Calculated properties

amorphous In-Ga-Zn oxide (In:Ga:Zn = 1:2:1), In atom (neighbours O at 2.16, 2.20, 2.21, 2.24, 2.32 and 2.34 Å; nearest metal Ga at 3.06 Å; 2.68 Å from the defect) at an O vacancy holding one H (charge 0; as H on metal; the missing O was bonded to 1 In and 2 Ga; nearest metals In at 1.7 Å, Ga at 1.8 Å, In at 2.7 Å, Ga at 2.8 Å and Ga at 3.3 Å) by r2SCAN (remark: not checked against measurements; a learned potential made the glass; it may ionize in a larger cell; this method's Ga and In couplings were 30 to 70% too small in two measured radicals; the isotropic part lacks core polarization; this form is never the stable one in HSE06) => ¹¹⁵In Fermi contact hyperfine coupling 167 MHz, A$_{min}$(¹¹⁵In) (hyperfine principal value of smallest magnitude) 167 MHz, ¹¹⁵In hyperfine coupling tensor principal component (intermediate in magnitude) 167 MHz, ¹¹⁵In A-tensor principal value (largest by absolute value) 168 MHz
non-crystalline In-Zn oxide of metal composition In:Zn = 2:1, In atom (neighbours O at 2.14, 2.14, 2.19, 2.19, 2.20 and 2.31 Å; nearest metal Zn at 3.03 Å; 4.34 Å from the defect) at an O vacancy (charge +1; the missing O was bonded to 3 In; nearest metals In at 1.8 Å, In at 2.3 Å, In at 3.4 Å, In at 3.6 Å and In at 3.7 Å) by r2SCAN (remark: not checked against measurements; a learned potential made the glass; it may ionize in a larger cell; this method's Ga and In couplings were 30 to 70% too small in two measured radicals; the isotropic part lacks core polarization; this form is never the stable one in HSE06) => ¹¹⁵In Fermi contact hyperfine coupling 103 MHz, A$_{min}$(¹¹⁵In) (hyperfine principal value of smallest magnitude) 100 MHz, ¹¹⁵In hyperfine coupling tensor principal component (intermediate in magnitude) 100 MHz, ¹¹⁵In A-tensor principal value (largest by absolute value) 109 MHz
amorphous In-Ga oxide (In:Ga = 1:2), In atom (neighbours O at 2.12, 2.14, 2.18, 2.21, 2.26 and 2.57 Å; nearest metal Ga at 3.22 Å; 5.01 Å from the defect) at an O vacancy holding one H (charge 0; as H on metal; the missing O was bonded to 2 In and 1 Ga; nearest metals In at 1.8 Å, Ga at 1.9 Å, In at 2.4 Å, Ga at 3.2 Å and Ga at 3.3 Å) by HSE06 on r²SCAN geometries (remark: not checked against measurements; a learned potential made the glass; it may ionize in a larger cell; this method's Ga and In couplings were 30 to 70% too small in two measured radicals; the isotropic part lacks core polarization; this form is never the stable one in HSE06) => ¹¹⁵In Fermi contact hyperfine coupling 68.6 MHz, A$_{min}$(¹¹⁵In) (hyperfine principal value of smallest magnitude) 68.1 MHz, ¹¹⁵In hyperfine coupling tensor principal component (intermediate in magnitude) 68.2 MHz, ¹¹⁵In A-tensor principal value (largest by absolute value) 69.6 MHz
a-InGaZnO (In:Ga:Zn = 1:1:2), In atom (neighbours O at 2.13, 2.14, 2.30, 2.33 and 2.35 Å; nearest metal Zn at 2.92 Å; 2.11 Å from the defect) with the most spin in its sphere at an O vacancy (charge +1; the missing O was bonded to 2 In and 2 Zn; nearest metals Zn at 2.0 Å, In at 2.1 Å, In at 2.3 Å, Zn at 2.4 Å and In at 3.2 Å) by HSE06 on r²SCAN geometries (remark: not checked against measurements; a learned potential made the glass; this method's Ga and In couplings were 30 to 70% too small in two measured radicals; the isotropic part lacks core polarization; this form is never the stable one in HSE06) => ¹¹⁵In Fermi contact hyperfine coupling 2561 MHz, A$_{min}$(¹¹⁵In) (hyperfine principal value of smallest magnitude) 2503 MHz, ¹¹⁵In hyperfine coupling tensor principal component (intermediate in magnitude) 2504 MHz, ¹¹⁵In A-tensor principal value (largest by absolute value) 2677 MHz
non-crystalline In-Ga oxide of metal composition In:Ga = 2:1, In atom (neighbours O at 2.08, 2.12, 2.13, 2.27, 2.34 and 2.38 Å; H at 2.12 Å; nearest metal Ga at 3.07 Å; 2.12 Å from the defect) at interstitial H (charge 0; as H on metal; nearest metals In at 2.1 Å, Ga at 2.7 Å, In at 2.8 Å, In at 3.2 Å and Ga at 3.2 Å) by HSE06 on r²SCAN geometries (remark: a learned potential made the glass; the structure isn't a minimum in HSE06; this method's Ga and In couplings were 30 to 70% too small in two measured radicals; the isotropic part lacks core polarization; this form is never the stable one in HSE06) => ¹¹⁵In Fermi contact hyperfine coupling -176 MHz, A$_{min}$(¹¹⁵In) (hyperfine principal value of smallest magnitude) -151 MHz, ¹¹⁵In hyperfine coupling tensor principal component (intermediate in magnitude) -187 MHz, ¹¹⁵In A-tensor principal value (largest by absolute value) -191 MHz
a-InGaZnO (In:Ga:Zn = 2:1:1), In atom (neighbours O at 2.11, 2.15, 2.16, 2.24, 2.34 and 2.53 Å; nearest metal Ga at 3.14 Å; 2.52 Å from the defect) at interstitial H (charge 0; as H on metal; nearest metals Zn at 1.7 Å, In at 2.5 Å, Ga at 2.6 Å, In at 2.7 Å and In at 2.7 Å) by HSE06 on r²SCAN geometries (remark: a learned potential made the glass; this method's Ga and In couplings were 30 to 70% too small in two measured radicals; the isotropic part lacks core polarization; this form is never the stable one in HSE06) => ¹¹⁵In Fermi contact hyperfine coupling -106 MHz, A$_{min}$(¹¹⁵In) (hyperfine principal value of smallest magnitude) -102 MHz, ¹¹⁵In hyperfine coupling tensor principal component (intermediate in magnitude) -108 MHz, ¹¹⁵In A-tensor principal value (largest by absolute value) -108 MHz
a-InGaZnO (In:Ga:Zn = 4:1:1), In atom (neighbours O at 2.12, 2.13, 2.14, 2.15 and 2.18 Å; nearest metal In at 2.99 Å; 2.16 Å from the defect) with the most spin in its sphere at an O vacancy (charge +1; the missing O was bonded to 4 In; nearest metals In at 2.2 Å, In at 2.3 Å, In at 2.5 Å, In at 2.7 Å and Ga at 3.3 Å) by LAK on r²SCAN geometries (remark: not checked against measurements; a learned potential made the glass; it may ionize in a larger cell; the isotropic part lacks core polarization; this form is never the stable one in HSE06) => ¹¹⁵In Fermi contact hyperfine coupling 1304 MHz, A$_{min}$(¹¹⁵In) (hyperfine principal value of smallest magnitude) 1252 MHz, ¹¹⁵In hyperfine coupling tensor principal component (intermediate in magnitude) 1254 MHz, ¹¹⁵In A-tensor principal value (largest by absolute value) 1405 MHz
a-InGaZnO (In:Ga:Zn = 3:1:2), In atom (neighbours O at 2.08, 2.08, 2.14, 2.18 and 2.30 Å; H at 2.44 Å; nearest metal In at 3.05 Å; 2.44 Å from the defect) at interstitial H (charge 0; as H on metal; nearest metals Zn at 1.9 Å, In at 2.1 Å, In at 2.4 Å, Zn at 2.8 Å and In at 3.3 Å) by LAK on r²SCAN geometries (remark: a learned potential made the glass; the structure isn't a minimum in HSE06; the isotropic part lacks core polarization; this form is never the stable one in HSE06) => ¹¹⁵In Fermi contact hyperfine coupling -81.0 MHz, A$_{min}$(¹¹⁵In) (hyperfine principal value of smallest magnitude) -74.0 MHz, ¹¹⁵In hyperfine coupling tensor principal component (intermediate in magnitude) -83.0 MHz, ¹¹⁵In A-tensor principal value (largest by absolute value) -85.0 MHz